| formula | symmetry | system | method | remark | result |
|---|---|---|---|---|---|
| Zr2VCN2 | Imm2 | (010) slab, 4.5 Å film | PBEsol | - | mean density of states in a window of roughly ±0.2 eV centred on EF 0.562 states/eV per atom |
| Pb4Sn4SeS5Te2 | Fmm2 | - | PET-OMat-S (machine-learned potential) | - | atomic volume 29.0 Å³ per atom |
| antifluorite Mg2Ge | - | Sb on the Mg site (Sb_Mg), 1 in 32 | PBEsol+D3(BJ) | - | energy of substitution 1.82 eV |
| NaLuPd6O8 | Pm-3 | neutral O self-interstitial (O_i), 32-atom cell, from the pure elements | mBEEF | doubtful: it includes the strain energy of another functional's geometry | formation enthalpy 2.45 eV |